Simulation summary

Ti2V2W3 (space group R-3m), (10-11) surface, 11.2 Å film by HSE06 → magnetic moment per atom 0.7 μ_B/atom
HoCuPb (space group P63mc), (11-20) surface, 4.6 Å film by PBEsol → magnetic moment per atom 1.2 μ_B/atom
Ba$_{2}$HoTaO$_{6}$ (barium holmium tantalate) (space group Fm-3m) by PBEsol → magnetic moment per atom 0.4 μ_B/atom
Cs2NaTiF6 (space group Fm-3m) by PBEsol → magnetic moment per atom 0.1 μ_B/atom
Ir3Rh, (111) film, about 9 Å thick, with Fe for the outermost Rh by HSE06 (remark: doubtful) → magnetic moment per atom 0.5 μ_B/atom
TiVPtSe$_{6}$ (space group Cm) by rVV10 → magnetic moment per atom 0.1 μ_B/atom
NpB$_{12}$ (neptunium dodecaboride) (space group Fm-3m), (001)-oriented surface, 11.1 Å film by v2-sregTM → magnetic moment per atom 0.3 μ_B/atom
Mn$_{3}$Sn(10-10) slab (space group P6$_{3}$/mmc), 9.3 Å film by r2SCAN → magnetic moment per atom 2.9 μ_B/atom
Sc$_{2}$Fe$_{3}$Cu (space group P6$_{3}$/mmc) by r2SCAN+rVV10 → magnetic moment per atom 0.9 μ_B/atom
CoNi$_{3}$Cu$_{2}$(11-20) slab (space group P3m1), 7.4 Å film by PBEsol → magnetic moment per atom 0.6 μ_B/atom
TbTaO4 (space group C2/c), (010) surface, 5.5 Å film by r2SCAN (remark: doubtful: the cell isn't fully relaxed) → magnetic moment per atom 1.0 μ_B/atom
NbPdZn$_{2}$, (110)-oriented film, about 8 Å thick (on the ordered crystal's own axes), with Ti for the outermost Nb by r2SCAN → magnetic moment per atom 0.2 μ_B/atom
D019 Co$_{3}$Pt(0001) slab, 8.2 Å film by r2SCAN → magnetic moment per atom 1.6 μ_B/atom
CrAsSe (space group P2$_{1}$3) by mBEEF → magnetic moment per atom 1.0 μ_B/atom
BaMoFeP2 (space group I-4m2), (100) surface, 5.8 Å film by r2SCAN → magnetic moment per atom 0.7 μ_B/atom
CoPtCu (space group P4mm) by HSE06 → magnetic moment per atom 0.7 μ_B/atom